Computed values

Ca2Ag3 (Immm), on the lattice of Ca2Pd3 by HSE06 -> D(E) averaged from about 0.2 eV below to about 0.2 eV above EF 0.427 states/eV per atom
LaSb₂B₂N (I4/mmm, no. 139) by HSE06 -> D(E) averaged from about 0.2 eV below to about 0.2 eV above EF 0.245 states/eV per atom
Ca2ZnNi2 (Immm), +0.8% biaxial strain in the (100) plane by PBEsol -> D(E) averaged from about 0.2 eV below to about 0.2 eV above EF 0.516 states/eV per atom, strain energy 0.653 meV/atom, avg. in-plane stress (+ = tension) 0.685 GPa
PdNi₃Si₄ (Amm2, no. 38), -2% biaxial strain parallel to (100) by optPBE-vdW -> D(E) averaged from about 0.2 eV below to about 0.2 eV above EF 0.283 states/eV per atom, strain energy 6.015 meV/atom, avg. in-plane stress (+ = tension) -4.054 GPa
BiGa₃S₂Te₄ (R3m, no. 160) by SG4 -> D(E) averaged from about 0.2 eV below to about 0.2 eV above EF 0.297 states/eV per atom
PbGe (C2/m, no. 12), pressure: 2 GPa by LAK -> D(E) averaged from about 0.2 eV below to about 0.2 eV above EF 0.100 states/eV per atom
ZrTaSnSe6 (P3m1) by HSE06 -> D(E) averaged from about 0.2 eV below to about 0.2 eV above EF 0.251 states/eV per atom
TiTaNbAl (F4̄3m, no. 216) by HSE03 -> D(E) averaged from about 0.2 eV below to about 0.2 eV above EF 0.692 states/eV per atom, average electron speed at the Fermi level 4.039 10⁵ m/s
SnSi3 (Cmcm), -0.75% biaxial strain in the (100) plane by HSE06 -> D(E) averaged from about 0.2 eV below to about 0.2 eV above EF 0.135 states/eV per atom
V₆Nb (R3̄, no. 148), with the lattice vectors of Ta₆Nb by r2SCAN -> D(E) averaged from about 0.2 eV below to about 0.2 eV above EF 1.819 states/eV per atom
WPt₂ (Immm, no. 71), pressure: 8 GPa by HISS -> D(E) averaged from about 0.2 eV below to about 0.2 eV above EF 0.391 states/eV per atom, average electron speed at the Fermi level 7.448 10⁵ m/s
BaZnIn₃ (I4mm, no. 107) by MS-PBEl -> D(E) averaged from about 0.2 eV below to about 0.2 eV above EF 0.378 states/eV per atom